Ca4TaN4 [P-1] / r2SCAN shifted to the HSE06 gap / index of refraction at 589 nm for light polarized 9° from the c-axis: 2.17 / refractive index for 589 nm light polarised at an angle of 32° to the a-axis: 2.30 / principal refractive index at 589 nm (17° from b): 2.38
interface between amorphous Al0.9Sc0.1O1.5 and 4H-SiC / r2SCAN with hybrid band edges (remark: a learned potential made the glass; this method failed a lab check: barrier for electrons) / electron tunneling barrier: 1.259 eV
tetragonal Fe3Zr2Hf [P4/mmm] / DFT-r2SCAN / width of the magnon spectrum: 403 meV / spin-wave velocity vsw (maximum): 70 km/s
Ruddlesden-Popper SnBa2O4 [I4/mmm], substitutional La on the Ba site, under the most favorable growth conditions for the defect / r2SCAN with HSE06 band edges (remark: further charges may be stable) / defect formation energy at mid-gap: -0.30 eV
rhombohedral IrNi2MgO6 [R3], recoil-free γ-ray resonance absorption by iridium-193 / DFT-r2SCAN / Ir quadrupole splitting: 1.09 mm/s / Vzz(Ir): 7.06 ×10²¹ V/m² / iridium electric field gradient (EFG) asymmetry parameter: 0.00
tetragonal ScGdGe [I4/mmm] / DFT-PBEsol / majority-spin density of states at the Fermi level: 0.47 per eV per atom / EPC constant λ (majority spin): 0.50 / transport e-ph coupling strength of majority-spin electrons: 0.57 / Fermi-level DOS of minority-spin electrons: 0.27 per eV per atom
orthorhombic Sn2OCN2 [Pccn], substitutional F on the O site, chemical potentials set by the host's decomposition products / r2SCAN with HSE06 band edges / defect formation energy at mid-gap: 0.56 eV
Pt3Sn(111) on V-ended VB2(0001) (aluminium diboride structure) / r2SCAN+rVV10 / work of adhesion (limited to the metal's work of cohesion): 2.58 J m-2
orthorhombic Zn2AuBa [Cmcm] / DFT-r2SCAN / unsigned quadrupole coupling constant (QCC) of Au: 366 MHz / highest pure quadrupole resonance frequency of gold: 187 MHz
tetragonal Ir9CrV2 [P4/mmm] / r2SCAN+SOC / magnetic anisotropy constant K: 1.80 MJ/m³ / anisotropy energy E_ani: 1.9 meV per magnetic atom
tetragonal PdNiCo [I4mm] / r2SCAN+SOC / magnetic anisotropy constant K: 1.06 MJ/m³ / anisotropy energy E_ani: 0.12 meV per magnetic atom / magnetocrystalline anisotropy field μ₀H_A: 2.8 T / magnetic hardness parameter κ: 1.22 / BH_max limit: 179 kJ/m³
monoclinic AuRb2AsS4 [P21/m], recoil-free γ-ray resonance absorption by gold-197 / r2SCAN+rVV10 / Au quadrupole splitting: -6.03 mm/s / Vzz(Au): -55.0 ×10²¹ V/m² / gold electric field gradient (EFG) asymmetry parameter: 0.45
germanium telluride (11-20) (R3m)/scandium(III) sulfide (001) (Fddd) stack / r2SCAN+rVV10 with HSE06 band edges (remark: this method missed its lab check) / conduction band discontinuity ΔEc (positive if higher in GeTe): 0.15 eV
rhombohedral VCu3TeS3 [R3m], negative charge carriers (e⁻) / HSE06+SOC / Seebeck coefficient α for a doping density of 1e+18/cm³ at 900 K: -836 μV/K / Seebeck coefficient α for a doping density of 1e+19/cm³ at 900 K: -642 μV/K / Seebeck coefficient α for a doping density of 1e+20/cm³ at 900 K: -444 μV/K / Seebeck coefficient α for a doping density of 1e+21/cm³ at 900 K: -248 μV/K
Fe2PdO [Cm] / DFT-r2SCAN / iron 3d density of states at the Fermi energy per eV per iron atom: 0.47 / palladium 4d density of states at the Fermi energy per eV per palladium atom: 0.22 / oxygen 2p density of states at the Fermi energy per eV per oxygen atom: 0.089
orthorhombic Fe5Mn [Cmmm] / r2SCAN+SOC / m_orb(Mn) for M ∥ a: -0.002 Bohr magnetons / orbital magnetic moment of manganese with spins along the b axis: -0.003 Bohr magnetons